Computed values

orthorhombic ordered Ba0.5Sr0.5CuGe2 (No. 38) (1/1 SL) was studied in DFT (PBEsol), where its atomic volume equals 21.1 Å³ per atom.
monoclinic Sc4Ag2MgCu (No. 12) (2/2 SL) was studied in DFT (PBEsol), where its formation energy from the elements equals -0.21 eV per atom.
triclinic LiCuSiS3 (No. 1) (2/2 SL) was studied in DFT (PBEsol), where its density equals 2.995 g/cc, its average nearest-neighbour interatomic distance equals 2.187 angstrom, its lattice constant a equals 6.356 angstrom, its lattice parameter b equals 6.469 angstrom, its c equals 12.38 angstrom and its Cu–neighbour distance averaged over the 4 closest atoms equals 2.297 angstrom.
Within DFT-LDA, orthorhombic CrFeIr2 (No. 25) is found to have an average DOS within approximately ±0.4 eV of the Fermi level of 0.952 states/eV per atom.
In2BrCl (Pmmm) (3 + 3 superlattice) was studied in r2SCAN meta-GGA (remark: doubtful: it includes the strain energy of another functional's geometry), where its formation energy from the elements equals -0.84 eV per atom.
Within r2SCAN meta-GGA, tetragonal CrRu2Zn2 (No. 139) is found to have a formation energy from the elements of 0.02 eV per atom.
orthorhombic Pt5Cd (No. 65) was studied in MS-PBEl (remark: doubtful: it includes the strain energy of another functional's geometry), where its formation energy from the elements equals -0.10 eV per atom.
SnGeSe4 (P2221) (2 + 2 superlattice) was studied in evGW@r2SCAN, where its calculated bandgap equals 2.92 eV.